Simulation summary

At the r²SCAN+rVV10 level, orthorhombic ZnAs(010)/rhombohedral Ba3V2O8(01-12) shows a work of separation W_sep of 0.76 J m-2, a minimum interfacial distance of 1.93 angstrom and an interface dipole Δ of 0.85 eV.
At the r²SCAN+rVV10 level, cubic Cu(111)/orthorhombic RuAl2(111) (remark: this method failed a lab check: work of separation) shows a work of separation W_sep of 2.95 J m-2.
According to r²SCAN with HSE06 band edges, HfTl on amorphous SiO2 (remark: a learned potential made the glass; doubtful) has a barrier height Φ_Bp of 5.228 eV.
At the r²SCAN with HSE06 band edges level, largely disordered PtY on amorphous ZrO2 (remark: a learned potential made the glass; doubtful) shows a barrier height Φ_Bp of 4.32 eV.